{"compound": "a-HfO₂ with an OH site density of 6.7 sites/nm²", "system": "tetrakis(dimethylamido)hafnium adsorbed on a full inhibitor layer of (dimethylamino)trimethylsilane (bound by SiMe3(NMe2) + H* → SiC3H9* + C2H7N; 2.5 per nm²), 1.19 nm² cell", "method": "transition-state theory on ωB97M-V//r2SCAN+rVV10", "remark": "not checked against measurements; one patch of a glass that a learned potential made; with estimated vibrations", "Arrhenius desorption activation energy of the intact molecule at 250 °C [eV]": 0.99, "log10 of the molecular desorption rate constant in s⁻¹ at 150 °C": 7.3, "log10 of the molecular desorption rate constant in s⁻¹ at 250 °C": 9.6, "log10 of the molecular desorption rate constant in s⁻¹ at 350 °C": 11.1}
{"compound": "adlayer of CoCp on Si-terminated CoSi2(111)", "system": "1.49 nm² cell", "method": "rev-vdW-DF2", "remark": "not checked against measurements", "adsorbate formation energy averaged over the layer, 0.7 nm⁻², with chemical potentials set by Co(s), CH₄(g) and H₂(g) [eV]": 4.04, "adsorbate formation energy averaged over the layer, 1.3 nm⁻², with chemical potentials set by Co(s), CH₄(g) and H₂(g) [eV]": 4.12, "adsorbate formation energy averaged over the layer, 2.0 nm⁻², with chemical potentials set by Co(s), CH₄(g) and H₂(g) [eV]": 4.20, "adsorbate formation energy averaged over the layer, 2.7 nm⁻², with chemical potentials set by Co(s), CH₄(g) and H₂(g) [eV]": 4.29, "adsorbate formation energy averaged over the layer, 3.4 nm⁻², with chemical potentials set by Co(s), CH₄(g) and H₂(g) [eV]": 4.89, "adsorbate formation energy averaged over the layer, 4.0 nm⁻², with chemical potentials set by Co(s), CH₄(g) and H₂(g) [eV]": 5.25}
{"compound": "HfO₂:Ba (6.25 cat%) in the monoclinic P21/c phase with compensating V_O on 3.12% of sites", "system": "stress-free, one quasi-random Hf30Ba2O62 cell", "method": "r2SCAN+rVV10", "remark": "not checked against measurements", "energy relative to the polar orthorhombic Pca2_1 phase [meV per formula unit]": 4.1}
{"compound": "a-Ga-Zn-O (cation ratio Ga:Zn = 2:1)", "system": "Ga atom (bonded to 4 O; 3.76 Å from the defect) at an O vacancy holding one H (charge -1; as H on metal; the missing O was bonded to 2 Ga and 1 Zn; nearest metals Ga at 1.3 Å, Ga at 2.0 Å, Zn at 2.1 Å, Ga at 3.1 Å and Ga at 3.3 Å)", "method": "LAK on r2SCAN geometries", "remark": "such values missed their lab check; a learned potential made the glass; metals trap two of the electrons, and in HSE06 such forms are almost never as stable as charge +1", "⁷¹Ga C_Q [MHz]": 21.9}
{"compound": "w-GaN:Dy with Dy at 8.33% of cation sites", "system": "stress-free, one quasi-random Ga44Dy4N48 cell", "method": "r2SCAN+rVV10", "effective coordination number of gallium": 4.0, "average length of bonds to Ga [Å]": 1.952, "effective coordination number of dysprosium": 4.0, "average length of bonds to Dy [Å]": 2.204, "effective coordination number of nitrogen": 3.9, "average length of bonds to N [Å]": 1.960}
{"compound": "gaseous La(iPr-fmd)2", "system": "name: bis(N,N'-diisopropylformamidinato)lanthanum", "method": "binary-encounter-Bethe (BEB) theory on Hartree-Fock orbitals with an ωB97M-V threshold", "remark": "not checked against measurements; Hartree-Fock's electronic state may differ from DFT's", "electron-impact ionization rate constant (Maxwellian EEDF, Te = 2 eV) [m³/s]": 9.8e-15, "electron-impact ionization rate constant (Maxwellian EEDF, Te = 3 eV) [m³/s]": 2.9e-14, "electron-impact ionization rate constant (Maxwellian EEDF, Te = 5 eV) [m³/s]": 9.9e-14, "electron-impact ionization rate constant (Maxwellian EEDF, Te = 10 eV) [m³/s]": 3.8e-13}
{"compound": "the gas-phase reaction Co(CO)4 → Co(CO)3 + CO", "method": "a collision-limit estimate on ωB97M-V//PBE0-D3(BJ)", "remark": "not checked against measurements; unsure, as CCSD(T) disagrees", "upper-bound log10 k(p→∞) at 200 °C, with k in s⁻¹": 6.2, "upper-bound log10 k(p→∞) at 300 °C, with k in s⁻¹": 8.2, "upper-bound log10 k(p→∞) at 400 °C, with k in s⁻¹": 9.6}
{"compound": "gas-phase ligand-exchange reaction RhCl(CO)₂ + AlH₃ → RhH(CO)₂ + AlH₂Cl", "method": "transition-state theory with Eckart tunneling on PBE0-D3(BJ)//ωB97X-D3(BJ)", "remark": "not checked against measurements; in ωB97M-V at 300 °C it's limited by collisions, so only an upper bound; overstated, as the saddle lies below the reactants; the pair may be trapped as a complex", "decadic logarithm of the reaction rate constant in cm³ per molecule per second at 100 °C in the high-pressure limit": -9.4, "decadic logarithm of the reaction rate constant in cm³ per molecule per second at 200 °C in the high-pressure limit": -9.3, "decadic logarithm of the reaction rate constant in cm³ per molecule per second at 300 °C in the high-pressure limit": -9.3, "decadic logarithm of the reaction rate constant in cm³ per molecule per second at 400 °C in the high-pressure limit": -9.2}